{"compound": "Ru6TiV5", "space_group": "Immm, #71", "method": "r2SCAN + spin-orbit coupling", "Ti orbital magnetic moment (spin quantization axis along c) [μB]": -0.002, "orbital magnetic moment of titanium with spins along the a axis [μB]": -0.003}
{"compound": "Cl6In2KSc", "space_group": "R-3, #148", "method": "r2SCAN+rVV10", "enthalpy of formation [eV atom⁻¹]": -1.87}
{"compound": "AgCoSe4", "space_group": "P2/m, #10", "method": "DFT-r2SCAN", "density of electronic states at εF [per eV per atom]": 0.20}
{"compound": "Ga6Nd", "space_group": "P4/nbm, #125", "method": "DFT-r2SCAN", "maximum ρλ over the transport axes [×10⁻¹⁶ Ω m²]": 54.2}
{"compound": "Th4P3S", "space_group": "R-3m", "method": "DFT-r2SCAN", "mean Bader basin volume V_Bader of Th [Å³]": 22.8, "mean Bader basin volume V_Bader of P [Å³]": 27.4, "mean Bader basin volume V_Bader of S [Å³]": 25.0}
{"compound": "AgCs2I6Pu", "space_group": "C2/m, #12", "method": "r2SCAN+U", "Vzz at the Cs nucleus [×10²¹ V/m²]": 1.54, "EFG asymmetry parameter η at the Cs site": 0.78, "Cs quadrupolar coupling constant CQ (absolute value) [MHz]": 0.128, "Cs NQR frequency ν_NQR (highest line) [MHz]": 0.026, "Vzz at the Ag nucleus [×10²¹ V/m²]": -2.76, "EFG asymmetry parameter η at the Ag site": 0.67}
{"compound": "GeNi3", "space_group": "P6_3/mmc, #194", "method": "DFT-r2SCAN", "maximum ρλ over the transport axes [×10⁻¹⁶ Ω m²]": 20.9}
{"compound": "Ta3VO8", "space_group": "Cm", "method": "DFT-HSE06", "magnitude of the largest V magnetic moment within atomic spheres [μB]": 2.03}
{"compound": "Pd4Pt3Ga", "space_group": "C2/m", "method": "DFT-r2SCAN", "ε2 at 0.5 eV excluding the intraband (Drude) term": 151, "ε2 at 0.75 eV excluding the intraband (Drude) term": 75, "ε2 at 1 eV excluding the intraband (Drude) term": 54, "ε2 at 1.25 eV excluding the intraband (Drude) term": 40, "ε2 at 1.5 eV excluding the intraband (Drude) term": 32, "ε2 at 2 eV excluding the intraband (Drude) term": 21}
{"compound": "C6Mn23", "space_group": "Fm-3m, #225", "method": "DFT-r2SCAN", "normalized volume derivative of the magnetic moment, (V/M)(dM/dV)": 1.52, "bulk modulus [GPa]": 159}
{"compound": "Cu3Pd3Ti2", "space_group": "R32, #155", "method": "DFT-r2SCAN", "Drude plasma energy ħΩ_p [eV]": 3.56, "rms Fermi velocity ⟨v_F²⟩^(1/2) [×10⁵ m/s]": 3.67, "λ × ρ0 [×10⁻¹⁶ Ω m²]": 15.7, "ħω_p,min [eV]": 3.40, "largest principal value of ωp [eV]": 3.64, "product of resistivity and electron mean free path along the most favourable axis [×10⁻¹⁶ Ω m²]": 15.3}
{"compound": "SrCrCoP2", "space_group": "I-4m2", "method": "DFT-r2SCAN", "incompressibility [GPa]": 68}
{"compound": "CeClN", "space_group": "P4/nmm, #129", "method": "r2SCAN + spin-orbit coupling", "magnitude of the valence-band spin splitting [meV]": 0.00, "α (VB spin splitting) [eV Å]": 0.00, "spin splitting of the conduction band [meV]": 0.00, "spin-splitting parameter α of the conduction band [eV Å]": 0.00}
{"compound": "Ca5Mg2", "space_group": "R-3m, #166", "method": "DFT-r2SCAN", "reflectance (λ = 450 nm) [%]": 56, "reflectance (λ = 550 nm) [%]": 71, "reflectance (λ = 633 nm) [%]": 75, "reflectance (λ = 650 nm) [%]": 76}
{"compound": "Ge4Sn2Te7", "space_group": "R-3m, #166", "method": "r2SCAN+rVV10", "tin 5s density of states at the Fermi energy per eV per tin atom": 0.33, "tin 5p density of states at the Fermi energy per eV per tin atom": 0.084, "germanium 4s density of states at the Fermi energy per eV per germanium atom": 0.13, "germanium 4p density of states at the Fermi energy per eV per germanium atom": 0.097, "tellurium 5s density of states at the Fermi energy per eV per tellurium atom": 0.011, "tellurium 5p density of states at the Fermi energy per eV per tellurium atom": 0.47}
{"compound": "IrO3Sr", "space_group": "R-3c, #167", "method": "DFT-r2SCAN", "enthalpy of formation [eV atom⁻¹]": -1.79}
{"compound": "AlRu5Ta4", "space_group": "P4/mmm, #123", "method": "DFT-r2SCAN", "reflectance (λ = 450 nm) [%]": 54, "reflectance (λ = 550 nm) [%]": 51, "reflectance (λ = 633 nm) [%]": 49, "reflectance (λ = 650 nm) [%]": 49}
{"compound": "Ag4BaLi8", "space_group": "I4/mmm, #139", "method": "DFT-r2SCAN", "mean Bader basin volume V_Bader of Li [Å³]": 4.3, "mean Bader basin volume V_Bader of Ba [Å³]": 32.8, "mean Bader basin volume V_Bader of Ag [Å³]": 48.8}
{"compound": "Ag3Ca3Ga", "space_group": "C2/m, #12", "method": "DFT-r2SCAN", "mean Bader basin volume V_Bader of Ca [Å³]": 16.0, "mean Bader basin volume V_Bader of Ag [Å³]": 34.5, "mean Bader basin volume V_Bader of Ga [Å³]": 24.4}
{"compound": "Mg2Pd3Zn6", "space_group": "P-1", "method": "DFT-r2SCAN", "hyperbolic bandwidth [eV]": 0.00, "mean interband ε″ (800–2500 nm)": 39}
{"compound": "β-MnNa2O7P2", "method": "r2SCAN+U", "effective mass of electrons [mₑ]": 0.52}
{"compound": "Au7Ca3Ga4", "space_group": "C2/m, #12", "method": "DFT-r2SCAN", "Drude plasma energy ħΩ_p [eV]": 4.28, "rms Fermi velocity ⟨v_F²⟩^(1/2) [×10⁵ m/s]": 6.27, "λ × ρ0 [×10⁻¹⁶ Ω m²]": 18.0, "ħω_p,min [eV]": 3.90, "largest principal value of ωp [eV]": 4.86, "product of resistivity and electron mean free path along the most favourable axis [×10⁻¹⁶ Ω m²]": 14.4}
{"compound": "CaCl8Li2Mo", "space_group": "P-1, #2", "method": "r2SCAN+U+rVV10", "calculated Eg [eV]": 1.36}
{"compound": "Tl3ZnCl5", "space_group": "I4/mcm", "method": "r2SCAN+rVV10", "splitting of the top two valence bands [eV]": 0.00}
{"compound": "AgLa3Y4", "space_group": "P4/mmm, #123", "method": "DFT-r2SCAN", "number of electrons in occupied 4d states per Ag atom": 9.7, "barycentre of the filled part of the Ag 4d band referenced to the Fermi energy [eV]": -5.18}
{"compound": "AgBr6IrTl", "space_group": "P312, #149", "method": "r2SCAN+rVV10", "Js [T]": 0.038, "spin polarization ratio at the Fermi level [%]": -47}
{"compound": "BiCa2Pd5Zn2", "space_group": "P4/mbm, #127", "method": "DFT-r2SCAN", "Drude plasma energy ħΩ_p [eV]": 3.17, "rms Fermi velocity ⟨v_F²⟩^(1/2) [×10⁵ m/s]": 5.87, "λ × ρ0 [×10⁻¹⁶ Ω m²]": 31.0, "ħω_p,min [eV]": 2.61, "largest principal value of ωp [eV]": 4.08, "product of resistivity and electron mean free path along the most favourable axis [×10⁻¹⁶ Ω m²]": 20.5}
{"compound": "Al2Ge2La5", "space_group": "Cmce, #64", "method": "DFT-r2SCAN", "ε2 at 0.5 eV excluding the intraband (Drude) term": 63, "ε2 at 0.75 eV excluding the intraband (Drude) term": 41, "ε2 at 1 eV excluding the intraband (Drude) term": 29, "ε2 at 1.25 eV excluding the intraband (Drude) term": 22, "ε2 at 1.5 eV excluding the intraband (Drude) term": 19, "ε2 at 2 eV excluding the intraband (Drude) term": 17}
{"compound": "Ag5InMg6", "space_group": "Immm, #71", "method": "DFT-r2SCAN", "ε2 at 3 eV excluding the intraband (Drude) term": 4.3, "ε2 at 5 eV excluding the intraband (Drude) term": 1.9}
{"compound": "CoHfRh4Zn2", "space_group": "P4/mmm, #123", "method": "DFT-r2SCAN", "mean Bader basin volume V_Bader of Hf [Å³]": 11.8, "mean Bader basin volume V_Bader of Co [Å³]": 10.8, "mean Bader basin volume V_Bader of Rh [Å³]": 17.0, "mean Bader basin volume V_Bader of Zn [Å³]": 11.1}
{"compound": "AlGaLi2Pt2Ti2", "space_group": "P-4m2, #115", "method": "DFT-r2SCAN", "Vzz at the Li nucleus [×10²¹ V/m²]": -0.005, "EFG asymmetry parameter η at the Li site": 0.69, "Li quadrupolar coupling constant CQ (absolute value) [MHz]": 0.0049, "Li NQR frequency ν_NQR (highest line) [MHz]": 0.0027, "Vzz at the Ga nucleus [×10²¹ V/m²]": 0.32, "EFG asymmetry parameter η at the Ga site": 0.00}
{"compound": "IrS4V2", "space_group": "C2/m, #12", "method": "DFT-r2SCAN", "density of electronic states at εF [per eV per atom]": 0.27}